HSE06 run on θ-alumina, arsenic hopping between interstitial positions, path: the lowest for long-range travel along one line, charge -1 (remark: a rival form or path lies close; not checked against measurements) finished: migration volume (positive if pressure raises the barrier) = -4.4 Å³, slope of the migration barrier with tensile biaxial strain in the (001) plane = 197 meV/%, slope of the migration barrier with tensile strain under uniaxial stress along [100] = 47 meV/%